formula & space group & theory & result \\
\hline
Ba2RhPtGa6 & R-3m & r2SCAN & nearest neighbours (Rh–Ga) 2.44 Å; nearest neighbours (Pt–Ga) 2.57 Å; nearest neighbours (Ba–Ga) 3.51 Å \\
MgZnAl$_3$ & P2$_1$/m & r2SCAN & nearest neighbours (Zn–Al) 2.53 Å; nearest neighbours (Mg–Zn) 2.82 Å \\
La3FeGe2 & Pnma & r2SCAN & nearest neighbours (Fe–Ge) 2.54 Å; nearest neighbours (La–Fe) 3.04 Å; nearest neighbours (La–Ge) 3.12 Å \\
MnRh$_3$Zn$_2$ & Cmmm & r2SCAN & nearest neighbours (Rh–Zn) 2.58 Å; nearest neighbours (Mn–Rh) 2.59 Å \\